Calculated properties

Zr4C2O3 in R-3m by DFT (r2SCAN) => average volume per atom 12.3 A^3/atom